Calculated properties

DFT-PBEsol run on rhombohedral GaB6P7 in R3m finished: lowest ω_opt(Γ) (< 0 if imaginary) = 70.99 cm-1
DFT-PBEsol run on tetragonal strontium metaniobate in P4/mmm finished: lowest ω_opt(Γ) (< 0 if imaginary) = -115.1 cm-1, relative permittivity ε_r (electronic contribution, averaged over directions) = 6.092, direction-averaged n(0) = 2.468, birefringence (n_e − n_o) = -0.028
MACE-MPA-0+D3(BJ) (machine-learned potential) run on tetragonal Ga3AsSb2 in I-4m2, -2.4% uniaxial strain along [001] finished: lowest ω_opt(Γ) (< 0 if imaginary) = 53.65 cm-1
SevenNet-l3i5 (machine-learned potential) run on orthorhombic Sn2Si2CGe3 in Cmm2 finished: lowest ω_opt(Γ) (< 0 if imaginary) = 54.26 cm-1
rigid-ion Morse (force field) run on Mg3ZnSn2O8 in R-3m finished: lowest ω_opt(Γ) (< 0 if imaginary) = 137.4 cm-1
DFT-PBE run on orthorhombic BaPbSn2O6 in Amm2 finished: lowest ω_opt(Γ) (< 0 if imaginary) = -53.36 cm-1
DFT-r2SCAN run on Nb2CGe MAX phase finished: lowest ω_opt(Γ) (< 0 if imaginary) = 104.4 cm-1
PET-OMat-S (machine-learned potential) run on cubic YTi3N4 in Pm-3m finished: lowest ω_opt(Γ) (< 0 if imaginary) = 158.3 cm-1
DFT-PBEsol run on t-hafnium oxide, +2% biaxial strain in the (001) plane (remark: doubtful) finished: lowest ω_opt(Γ) (< 0 if imaginary) = -29.92 cm-1
PET-OMat-S (machine-learned potential) run on orthorhombic In3AsSb2 in Imm2 finished: lowest ω_opt(Γ) (< 0 if imaginary) = 36.55 cm-1
RPBE run on hexagonal ordered NaMg0.5Cd0.5 in P63/mmc finished: lowest ω_opt(Γ) (< 0 if imaginary) = 34.80 cm-1
GFN1-xTB (tight binding) run on B2NP in Cm finished: lowest ω_opt(Γ) (< 0 if imaginary) = 217.2 cm-1
PET-MAD-S 1.6 (machine-learned potential) run on Li2PbPSb in P4mm finished: lowest ω_opt(Γ) (< 0 if imaginary) = 44.79 cm-1
MACE-MPA-0 (machine-learned potential) run on orthorhombic Ni3Cu3Sn2 in Amm2 finished: lowest ω_opt(Γ) (< 0 if imaginary) = 82.78 cm-1
PET-OMat-S (machine-learned potential) run on tetragonal Ba2FeMoSe6 in I4/m finished: lowest ω_opt(Γ) (< 0 if imaginary) = -115.6 cm-1
PET-OMat-S (machine-learned potential) run on monoclinic vanadium pentoxide in C2/m, on the lattice of Ta2O5 finished: lowest ω_opt(Γ) (< 0 if imaginary) = -151.0 cm-1